According to r²SCAN+rVV10, InSiTe3 [P-31m, no. 162] (at 600 kelvin) has an ω at 50% κ_ph accumulation of 27 cm^-1 and an ω at 90% κ_ph accumulation of 60 cm^-1.

At the hybrid DFT (HSE06) level, LaCrTeO6 [P-31c, no. 163] shows a high-frequency relative permittivity of 3.76, a refractive index of 1.94, a birefringence δ of 0.116, a reflectance in the transparent region below the gap of 0.102 and an electronic polarizability of 13.8 Å³ per formula unit.

According to r²SCAN + SOC, electrons in TaB [Cmcm] (remark: The undoped crystal's own electrons and holes change the coefficient by 10 μV/K or more up to 10²¹ per cm³ at 300 K, up to 10²¹ at 600 K and up to 10²¹ at 900 K, and the second set's often at heavier doping and lower temperature too. Those values hang on the overlap, and on giving electrons and holes the same relaxation time. r2SCAN can close a real gap. HSE06 gives these bands no gap) has a Seebeck coefficient at 300 K and a carrier concentration of 1e+18 cm⁻³ of -13 μV K⁻¹, a Seebeck coefficient at 300 K and a carrier concentration of 1e+19 cm⁻³ of -13 μV K⁻¹, a Seebeck coefficient at 300 K and a carrier concentration of 1e+20 cm⁻³ of -13 μV K⁻¹ and a Seebeck coefficient at 300 K and a carrier concentration of 1e+21 cm⁻³ of -12 μV K⁻¹.

According to r²SCAN + SOC, CuAu-ordered Ga2SbAs [P-4m2] (remark: The undoped crystal's own electrons and holes change the coefficient by 10 μV/K or more up to 10¹⁹ per cm³ at 600 K and up to 10¹⁹ at 900 K, and the second set's often at heavier doping and lower temperature too. Those values, of which some even have their sign reversed, hang on the gap, and on giving electrons and holes the same relaxation time. r2SCAN usually makes a gap too narrow. HSE06 gives these bands a gap of 0.47 eV) has a S_undoped(300 K) with DOS scattering of -247 μV K⁻¹, a S_undoped(600 K) with DOS scattering of -128 μV K⁻¹ and a S_undoped(900 K) with DOS scattering of -94 μV K⁻¹.